DFT results

| crystal | system | method | remark | energy of the segregated solute minus that of the solute on a substitutional site in bulk Mo [eV] |
|---|---|---|---|---|
| Cr at the [-111] Σ13 (431) symmetric tilt grain boundary in bcc Mo | substituting for Mo 2.3 Å from the boundary plane, one solute atom per 1.01 nm² | DFT-r2SCAN | this method missed its lab check | -0.12 |